DFT results

| compound | symmetry | system | functional | atomic volume [Å3/atom] |
|---|---|---|---|---|
| Lu3ScB8 | P6/mmm | -1% biaxial strain in the (11-20) plane | HSE06 | 10.7 |